amorphous ZrO2 between TiN(001) electrodes with 5.2 more O per nm², O atom (bonded to 1 Ti at 1.87 Å and 2 Zr at 2.12 to 2.22 Å; 2.8 Å from the defect's centre; 1.9 Å into the amorphous ZrO2 from the electrode's outer plane) at F on O's site (1.9 Å into the amorphous ZrO2 from the electrode's outer plane) in a stack | LAK ΔSCF on r2SCAN geometries (remark: atoms' shifts narrowly missed their lab check; one small model of the interface; the shift's zero is unsure by a few tenths of an eV) | core-level O 1s binding-energy shift (relative to the mean line 3 to 5.5 Å from the metal in the amorphous ZrO2 without the defect): 0.06 eV
SiO2 on 4H-SiC(1-100), O atom (bonded to 3 Si at 1.83 to 1.85 Å; 4.0 Å from the defect's centre; 1.3 Å into the 4H-SiC from the interface) at interstitial C (charge +2; 1.6 Å into the amorphous SiO2 from the interface) in a stack | PBEsol ΔSCF on HSE06 geometries (remark: atoms' shifts narrowly missed their lab check; one small model of the interface; includes a wider rearrangement of the stack; atoms move off their sites; includes this model's interface dipole) | core-level O 1s binding-energy shift (relative to the mean line inside the amorphous SiO2 without the defect): 1.66 eV | initial-state part of the O 1s shift (relative to the mean line inside the amorphous SiO2 without the defect): 3.04 eV | final-state (screening) part of the O 1s shift (relative to the mean line inside the amorphous SiO2 without the defect): -1.38 eV
MgO, complex formed by a missing O atom and H in an interstitial position, charge +1, atom: O with 6 Mg at 2.08 to 2.14 Å, 2.9 Å from the defect | PBEsol ΔSCF on r2SCAN geometries (remark: such values missed their lab check; the H fills the vacancy) | core-level O 1s binding-energy shift (relative to the perfect crystal): 0.44 eV
a-Al2O3-coated a-In3GaZn2O8, O atom (bonded to 1 H at 0.99 Å, 1 Al at 1.99 Å, 1 Zn at 2.07 Å and 1 In at 2.39 Å; bonded to the added H; 0.7 Å into the amorphous In3GaZn2O8 from the interface) at an In vacancy with added 2 H (charge +1; 1.5 Å into the amorphous In3GaZn2O8 from the interface) in a stack | r2SCAN ΔSCF on HSE06 geometries (remark: atoms' shifts narrowly missed their lab check; one small model of the interface; includes a wider rearrangement of the stack) | core-level O 1s binding-energy shift (relative to the mean line inside the amorphous In3GaZn2O8 without the defect): 1.44 eV
a-Al2O3-coated a-InGaZnO4, O atom (bonded to 1 S at 1.71 Å, 1 Al at 1.84 Å and 1 In at 2.15 Å; bonded to the added S; at the interface) at an O vacancy with added S (charge +2; 0.7 Å into the amorphous InGaZnO4 from the interface) in a stack | PBEsol ΔSCF on HSE06 geometries (remark: atoms' shifts narrowly missed their lab check; one small model of the interface; includes a wider rearrangement of the stack; atoms move off their sites) | core-level O 1s binding-energy shift (relative to the same atom without the defect): 2.20 eV | initial-state part of the O 1s shift (relative to the same atom without the defect): 1.91 eV | final-state (screening) part of the O 1s shift (relative to the same atom without the defect): 0.29 eV
monoclinic ZrO2 (P21/c), F on O's site next to Sc on Zr's site, charge 0, on the O site with 3 Zr at 2.05 to 2.16 Å, atom: O with 3 Zr at 2.13 to 2.25 Å and 1 Sc at 2.18 Å, 2.2 Å from the defect | PBEsol ΔSCF on r2SCAN geometries (remark: such values missed their lab check) | core-level O 1s binding-energy shift (relative to the same site in the perfect crystal): -0.23 eV | core-level O 1s binding-energy shift (relative to the mean over O's sites in the perfect crystal): -0.01 eV
amorphous In-Ga oxide (In:Ga = 3:1), O atom (neighbours Ga at 1.81 Å (which has 4 O), In at 2.19 Å (5 O), In at 2.37 Å (7 O); 2.48 Å from the defect) at an O vacancy holding two H (charge 0; as two H on metals; the missing O was bonded to 2 In and 2 Ga; nearest metals Ga at 1.8 Å, In at 2.3 Å, Ga at 2.5 Å, In at 2.6 Å and Ga at 3.5 Å) | r2SCAN ΔSCF (remark: not checked against measurements; a learned potential made the glass) | core-level O 1s binding-energy shift (relative to its element's mean in the defect-free film): -0.57 eV
amorphous mixed oxide of indium, gallium and zinc in the atomic proportions 10:1:1, O atom (of a hydroxyl; neighbours In at 2.14 Å (which has 6 O), In at 2.25 Å (6 O), In at 2.30 Å (6 O); H at 0.989 Å; 0.99 Å from the defect) at interstitial H (charge +1; as a hydroxyl; nearest metals In at 2.4 Å, In at 2.6 Å, In at 2.7 Å, In at 2.8 Å and In at 3.1 Å) | LAK ΔSCF on r2SCAN geometries (remark: a learned potential made the glass; without the cell's charged background, about 0.2 eV higher per unit of positive charge) | core-level O 1s binding-energy shift (relative to its element's mean in the defect-free film): 2.03 eV
a-InZnO (In:Zn = 1:2), O atom (neighbours Zn at 1.94 Å (which has 4 O), Zn at 1.98 Å (4 O), Zn at 2.00 Å (4 O), In at 2.16 Å (6 O)), melt-quench model no. 3, without defects | LAK ΔSCF on r2SCAN geometries (remark: not checked against measurements; a learned potential made the glass) | core-level O 1s binding-energy shift (relative to its element's mean in the defect-free film): 0.42 eV
a-GaZnO (Ga:Zn = 5:1), O atom (neighbours Ga at 1.86 Å (which has 4 O), Ga at 1.90 Å (5 O), Ga at 2.13 Å (5 O), Zn at 2.15 Å (3 O); 3.45 Å from the defect) at an O vacancy (charge 0; the missing O was bonded to 2 Ga and 1 Zn; nearest metals Zn at 1.6 Å, Ga at 1.7 Å, Ga at 1.7 Å, Ga at 3.2 Å and Ga at 3.7 Å) | HSE06 ΔSCF on r2SCAN geometries (remark: not checked against measurements; a learned potential made the glass) | core-level O 1s binding-energy shift (relative to its element's mean in the defect-free film): -0.28 eV
a-InZnO (In:Zn = 1:3), hydroxyl's O at interstitial H (charge +1) | r2SCAN ΔSCF (remark: a learned potential made the glass; without the cell's charged background, about 0.2 eV higher per unit of positive charge; some sites include a lasting rearrangement of the glass) | core-level O 1s binding-energy shift (relative to its element's mean in the defect-free film, mean over the 12 sites where it's bonded to 3 Zn): 1.48 eV
amorphous In-Ga-Zn oxide (In:Ga:Zn = 4:1:1), hydroxyl's O at interstitial H (charge -1; with two electrons trapped on metals) | LAK ΔSCF on r2SCAN geometries (remark: a learned potential made the glass; without the cell's charged background, about 0.2 eV higher per unit of positive charge; some sites may ionize in a larger cell; some sites aren't minima in HSE06; most sites include a lasting rearrangement of the glass; most sites are probably less stable than at charge +1) | core-level O 1s binding-energy shift (relative to its element's mean in the defect-free film, mean over 30 sites): 1.33 eV | core-level O 1s binding-energy shift (relative to its element's mean in the defect-free film, lowest of 30 sites): 0.53 eV | core-level O 1s binding-energy shift (relative to its element's mean in the defect-free film, highest of 30 sites): 2.91 eV | core-level O 1s binding-energy shift (relative to its element's mean in the defect-free film, mean over the 7 sites where it's bonded to 2 In): 1.06 eV | core-level O 1s binding-energy shift (relative to its element's mean in the defect-free film, mean over the 7 sites where it's bonded to 2 In and 1 Zn): 1.29 eV | core-level O 1s binding-energy shift (relative to its element's mean in the defect-free film, mean over the 7 sites where it's bonded to 3 In): 1.39 eV
a-Al2O3-coated a-SiO2, O atom (bonded to 3 Al at 1.76 to 1.92 Å; 2.5 Å from the defect's centre; 3.7 Å into the amorphous Al2O3 from the other interface) at interstitial H (charge -1; 5.4 Å into the amorphous Al2O3 from the interface) in a stack | HSE06 ΔSCF (remark: atoms' shifts narrowly missed their lab check; one small model of the interface; includes a wider rearrangement of the stack; atoms move off their sites) | core-level O 1s binding-energy shift (relative to the mean line inside the amorphous Al2O3 without the defect): -0.85 eV
a-SiO2-coated a-InGaZnO4, O atom (bonded to 2 Si at 1.63 to 1.66 Å with an angle of 131°; 1.5 Å from the defect's centre; 5.4 Å into the amorphous SiO2 from the interface) at interstitial H (charge +1; 4.1 Å into the amorphous SiO2 from the interface) in a stack | HSE06 ΔSCF (remark: atoms' shifts narrowly missed their lab check; one small model of the interface) | core-level O 1s binding-energy shift (relative to the same atom without the defect): 1.62 eV
bare Mo(110) slab, O atom (bonded to C and Hf, and to Mo of the surface; one of 3 alike) of intact adsorbed Hf(OiPr)4, coverage 0.65 × 10¹⁴ cm⁻² | r2SCAN ΔSCF on r2SCAN+rVV10 geometries (remark: not checked against measurements) | core-level O 1s binding-energy shift (relative to O bonded to C and Hf in gaseous Hf(OiPr)4, after adding the adsorbate-free surface's work function): -0.42 eV | initial-state part of the O 1s shift (relative to O bonded to C and Hf in gaseous Hf(OiPr)4, after adding the adsorbate-free surface's work function): 1.93 eV | final-state (screening) part of the O 1s shift (relative to O bonded to C and Hf in gaseous Hf(OiPr)4, after adding the adsorbate-free surface's work function): -2.35 eV
hydroxylated anatase TiO2(001) at a terminal OH coverage of 4.7 nm⁻², O atom (bonded to H and O, and to Ti of the surface) of intact adsorbed H2O2, coverage 0.78 × 10¹⁴ cm⁻² | r2SCAN ΔSCF on r2SCAN+rVV10 geometries (remark: not checked against measurements; the real surface's full reconstruction is left out; less sure, as electrons probably drifted into a level that the hole pulls down) | core-level O 1s binding-energy shift (relative to O bonded to H and O in gaseous H2O2): -0.64 eV | final-state (screening) part of the O 1s shift (relative to O bonded to H and O in gaseous H2O2): -2.28 eV